First-principles data

[DFT (r2SCAN)] α-quartz SiO2, C_O-B_Si pair, ground-state configuration in each charge state (remark: not checked against measurements): P_min (q = +1, EF at VBM), lowest principal value of the elastic dipole tensor Pij (P > 0 for expansion) = -15.3 eV, P2 (principal elastic dipole components ordered P1 ≤ P2 ≤ P3, positive = expansive), q = +1, EF = E_VBM = -1.9 eV, largest principal elastic dipole component, q = +1, Fermi level referenced to and set at the VBM (positive sign for lattice dilation) = 9.3 eV
[hybrid DFT (HSE06)] 2H-AlN, v_Al-Y_Al pair, ground-state configuration in each charge state (remark: not checked against measurements): P_min (q = -1, EF at VBM), lowest principal value of the elastic dipole tensor Pij (P > 0 for expansion) = 1.8 eV, P2 (principal elastic dipole components ordered P1 ≤ P2 ≤ P3, positive = expansive), q = -1, EF = E_VBM = 27.9 eV, largest principal elastic dipole component, q = -1, Fermi level referenced to and set at the VBM (positive sign for lattice dilation) = 31.8 eV
[DFT (r2SCAN)] monoclinic HfO2, S_i center, ground-state configuration along the migration path (remark: a rival form or path lies close; not checked against measurements): P_min (q = +2, EF at VBM), lowest principal value of the elastic dipole tensor Pij (P > 0 for expansion) = 9.0 eV, P2 (principal elastic dipole components ordered P1 ≤ P2 ≤ P3, positive = expansive), q = +2, EF = E_VBM = 12.6 eV, largest principal elastic dipole component, q = +2, Fermi level referenced to and set at the VBM (positive sign for lattice dilation) = 20.8 eV
[DD-r2SCAN] c-Si, In_Si-Ga_Si pair, ground-state configuration in each charge state: minimum principal component of the elastic dipole tensor for q = 0 (positive = expansive) = 0.2 eV, intermediate principal elastic dipole component, charge 0 (sign convention: positive = expansive) = 14.0 eV, maximum eigenvalue of the elastic dipole tensor Pij for q = 0 (positive = expansive) = 14.0 eV
[DFT (r2SCAN)] hafnon (HfSiO4), v_O-v_O pair, ground-state configuration in each charge state (remark: the supercell may bias an open shell's anisotropy; not checked against measurements): P_min (q = +1, EF at VBM), lowest principal value of the elastic dipole tensor Pij (P > 0 for expansion) = -10.4 eV, P2 (principal elastic dipole components ordered P1 ≤ P2 ≤ P3, positive = expansive), q = +1, EF = E_VBM = -5.4 eV, largest principal elastic dipole component, q = +1, Fermi level referenced to and set at the VBM (positive sign for lattice dilation) = -0.1 eV
[DFT (r2SCAN)] monoclinic ZrO2 (P21/c), Ti on Zr's site, in its lowest form at each charge (remark: the supercell may bias an open shell's anisotropy; not checked against measurements): P_min (q = -2, EF at VBM), lowest principal value of the elastic dipole tensor Pij (P > 0 for expansion) = -2.1 eV, P2 (principal elastic dipole components ordered P1 ≤ P2 ≤ P3, positive = expansive), q = -2, EF = E_VBM = -1.1 eV, largest principal elastic dipole component, q = -2, Fermi level referenced to and set at the VBM (positive sign for lattice dilation) = 7.6 eV
[DFT-PBEsol] zinc-blende GaAs (F-43m), v_Ga-Ti_Ga pair, ground-state configuration along the migration path (remark: a rival form or path lies close; the same calculation in r2SCAN missed its lab check): P_min (q = -2, EF at VBM), lowest principal value of the elastic dipole tensor Pij (P > 0 for expansion) = -8.0 eV, P2 (principal elastic dipole components ordered P1 ≤ P2 ≤ P3, positive = expansive), q = -2, EF = E_VBM = -6.5 eV, largest principal elastic dipole component, q = -2, Fermi level referenced to and set at the VBM (positive sign for lattice dilation) = -5.9 eV
[DFT-PBEsol] alpha-Al2O3 (R-3c), interstitial N, in the lowest form on its migration path (remark: not checked against measurements): P_min (q = -3, EF at VBM), lowest principal value of the elastic dipole tensor Pij (P > 0 for expansion) = 5.0 eV, P2 (principal elastic dipole components ordered P1 ≤ P2 ≤ P3, positive = expansive), q = -3, EF = E_VBM = 32.0 eV, largest principal elastic dipole component, q = -3, Fermi level referenced to and set at the VBM (positive sign for lattice dilation) = 37.1 eV